| Crystal | System | Functional | Remark | Result |
|---|---|---|---|---|
| amorphous InGaZnO_x (In/Ga/Zn molar ratio 1/4/1) | Ga atom (bonded to 4 O at 1.79 to 2.00 Å), defect-free, melt-quenched sample 3 | r²SCAN with semicore states | such values missed their lab check; a learned potential made the glass | ⁷¹Ga quadrupolar coupling constant C_Q 30.3 MHz |
| a-InGaO (In:Ga = 1:5) | Ga atom (neighbours O at 1.85, 1.86 and 1.97 Å; H at 1.52 Å; nearest metal Ga at 2.99 Å; 1.52 Å from the defect) at interstitial H (charge -1; as H on metal; nearest metals Ga at 1.5 Å, Ga at 2.6 Å, Ga at 2.7 Å, In at 2.8 Å and Ga at 3.1 Å) | r2SCAN | such values missed their lab check; a learned potential made the glass; usually not the lowest form at this charge; includes a lasting rearrangement of the glass | ⁷¹Ga quadrupolar coupling constant C_Q 35.9 MHz; asymmetry parameter η of the electric field gradient tensor 0.82 |
| amorphous Ga-Zn oxide (Ga:Zn = 5:1) | Ga atom (neighbours O at 1.87, 1.92 and 1.93 Å; H at 1.56 Å; nearest metal Ga at 3.04 Å; 1.56 Å from the defect) at an O vacancy with one H 2.9 Å away (charge -1; as H on metal; the missing O was bonded to 3 Ga; the metals nearest to the vacant site are Ga at 1.6 Å, Ga at 1.6 Å, Ga at 2.1 Å, Ga at 3.4 Å and Ga at 3.4 Å) | LAK on r²SCAN geometries | such values missed their lab check; a learned potential made the glass; metals trap two of the electrons | ⁷¹Ga quadrupolar coupling constant C_Q -28.8 MHz; asymmetry parameter η of the electric field gradient tensor 0.57 |